Compound; Symmetry; System; Functional; Remark; Result
triclinic AgGe2Te3; P-1; -; r²SCAN+rVV10; -; "density 5.90 g/cm³; decomposition energy ΔEd (compound minus competing phases) 78 meV/atom; cohesive energy 3.12 eV per atom"
monoclinic Ba2Y2O5; C2/m; B at an interstitial site; r²SCAN; -; "volume change on inserting one B atom 21.7 Å3; change in total magnetic moment of the cell on adding one B atom 0.00 Bohr magnetons"
Y3N2; R-3m; (01-18) surface; r²SCAN+D4; -; E_surf 1.20 J/m2
hexagonal SrNi2Ir3(21-30); P6/mmm; nonmagnetic calculation; r²SCAN; -; E_surf 2.03 J/m2
trigonal Li7Pb2(0001); P-3m1; -; r²SCAN; on (0001), with the saddle 0.15 eV below the gas; dissociative adsorption barrier of gas-phase H2O (r2SCAN) 0.00 eV
tetragonal Ca7MgTi8O24; I-4m2; -; HSE06; -; heat of formation -3.21 eV per atom
La3SbO7; Cmcm; Zr on La's site; the study of a defect in HSE06 (with r²SCAN's lattice and size correction); -; "defect acceptor ionization energy EA − EV calculated with HSE06 3.78 eV; deepest defect energy level above the VBM or below the CBM, whichever is closer (DFT-HSE06) 0.93 eV; HSE06 zirconium donor ionization energy 0.93 eV"
Mg4SiS6; Cc; -; r²SCAN+rVV10; -; "density 2.27 g/cm³; decomposition energy ΔEd (compound minus competing phases) 56 meV/atom; cohesive energy 4.18 eV per atom"
monoclinic LaIn3I6(010); P21/c; -; r²SCAN+rVV10; -; E_surf 0.18 J/m2
P4S6; P21/m; -; HSE06; -; theoretical energy band gap 2.88 eV
triclinic Pb16PdZr12Ti3O48; P1; -; r²SCAN; -; net spin moment 0.00 μB/atom
monoclinic Bi7RhBr8; P21/c; -; r²SCAN+rVV10; -; heat of formation -0.56 eV per atom
tetragonal AgZn2InTe4(100); I-4; -; r²SCAN+rVV10; -; E_surf 0.66 J/m2
eta-carbide-type Ti4Ni2O(100); -; -; PET-MAD; -; ΔE_ads of undissociated CO (relaxed and computed with an ML potential) -4.40 eV
Sc2GaGe; Amm2; -; r²SCAN; -; bulk elastic modulus 92 GPa
monoclinic Ag8Hg4FeGe3O16; C2; -; r²SCAN; the magnetic order is undecided; "largest site-resolved magnetic moment 2.92 Bohr magnetons; magnetic polarization J 0.10 T"